Simulation summary

KIn4As3 (P-3m1)
functional: r²SCAN+rVV10
crystal density: 5.11 g cm⁻³
formation energy with respect to competing phases: 69 meV/atom
atomisation energy per atom: 2.92 eV/atom
density of states at the Fermi energy: 0.12 per eV per atom

BiSnCdAgSr2 (#156)
functional: r2SCAN
crystal density: 6.72 g cm⁻³
formation energy with respect to competing phases: 33 meV/atom
atomisation energy per atom: 2.82 eV/atom
density of states at the Fermi energy: 0.10 per eV per atom